Computed values

PBEsol gives a sheet of NbCr2Se6 a lattice parameter along the a axis of 3.397 angstrom, a b-axis length of 17.52 angstrom and a vertical height h between the lowest and highest atoms of 3.298 angstrom. r2SCAN predicts that monoclinic Au7Al5 [No. 12] has a lattice parameter along the a axis of 13.46 angstrom, a b-axis length of 3.296 angstrom and a lattice parameter c of 10.55 angstrom. r2SCAN predicts that monoclinic Ba2LuBiO6 [No. 12] has a lattice parameter along the a axis of 10.43 angstrom, a b-axis length of 6.024 angstrom and a lattice parameter c of 6.048 angstrom. r2SCAN gives tin-site calcium (Ca_Sn) in rhombohedral CdSnO3 (1 out of 8) a lattice parameter along the a axis of 5.518 angstrom, a lattice parameter c of 14.94 angstrom, an average distance from the dopant site to its 6 nearest neighbors of 2.316 angstrom and an atomic volume change ΔΩ/Ω0 of 0.983 %. r2SCAN predicts that silicon-site aluminum (Al_Si) in orthorhombic Ba3Ge2Si2 [No. 71] (1 out of 10) has a lattice parameter along the a axis of 4.198 angstrom, a b-axis length of 5.106 angstrom, a lattice parameter c of 19.36 angstrom, an average distance from the dopant site to its 3 nearest neighbors of 2.502 angstrom and an atomic volume change ΔΩ/Ω0 of 0.817 %. HSE06 predicts that trigonal SrMnTeO6 [No. 149] has a lattice parameter along the a axis of 5.060 angstrom and a lattice parameter c of 5.432 angstrom. r2SCAN gives palladium-site cobalt (Co_Pd) (site 1 of 4) in tetragonal YNb2Pd9 [No. 139] (1 out of 18) a lattice parameter along the a axis of 3.962 angstrom, a lattice parameter c of 24.27 angstrom, an average distance from the dopant site to its 12 nearest neighbors of 2.887 angstrom and an atomic volume change ΔΩ/Ω0 of -0.663 %. r2SCAN predicts that rubidium-site calcium (Ca_Rb) in orthorhombic RbTe [No. 55] (1 out of 16) has a lattice parameter along the a axis of 5.966 angstrom, a b-axis length of 11.15 angstrom, a lattice parameter c of 4.818 angstrom, an average distance from the dopant site to its 11 nearest neighbors of 3.761 angstrom and an atomic volume change ΔΩ/Ω0 of -0.705 %. r2SCAN predicts that hexagonal Ba3Sb2P [No. 189] has a lattice parameter along the a axis of 9.018 angstrom and a lattice parameter c of 6.816 angstrom. PBEsol predicts that a freestanding sheet of Sb2S3 has a lattice parameter along the a axis of 3.808 angstrom, a b-axis length of 10.74 angstrom and a vertical height h between the lowest and highest atoms of 4.962 angstrom. r2SCAN predicts that Ta substituting for Nb in Nb2O3 [C2/c] (12.5% Ta) has a lattice parameter along the a axis of 9.342 angstrom, a b-axis length of 5.235 angstrom, a lattice parameter c of 5.178 angstrom, an average distance from the dopant site to its 6 nearest neighbors of 2.121 angstrom and an atomic volume change ΔΩ/Ω0 of -0.008 %. r2SCAN gives Nb substituting for In in delafossite CuInO2 [R-3m] (1 in 7) a lattice parameter along the a axis of 3.328 angstrom, a lattice parameter c of 17.38 angstrom, an average distance from the dopant site to its 6 nearest neighbors of 2.082 angstrom and an atomic volume change ΔΩ/Ω0 of 0.969 %. r2SCAN predicts that germanium-site chromium (Cr_Ge) in stannite Cu2CdGeSe4 (1 out of 5) has a lattice parameter along the a axis of 5.764 angstrom, a lattice parameter c of 11.08 angstrom, an average distance from the dopant site to its 4 nearest neighbors of 2.383 angstrom and an atomic volume change ΔΩ/Ω0 of -0.366 %. r2SCAN gives Ga substituting for Pb in tetragonal PbTiO3 [P4mm] (16.7% Ga) a lattice parameter along the a axis of 3.832 angstrom, a lattice parameter c of 4.500 angstrom and an atomic volume change ΔΩ/Ω0 of 1.243 %. HSE06 predicts that orthorhombic BaCaTi2O6 [No. 25] has a lattice parameter along the a axis of 3.879 angstrom, a b-axis length of 5.573 angstrom, a lattice parameter c of 5.638 angstrom, a theoretical density of 5.029 g cm⁻³, an average nearest-neighbor distance ⟨dNN⟩ of 2.011 angstrom and an avg. distance from Ca to its 11 NNs of 2.735 angstrom. r2SCAN gives trigonal MgCrF6 [No. 149] a lattice parameter along the a axis of 4.782 angstrom and a lattice parameter c of 4.503 angstrom.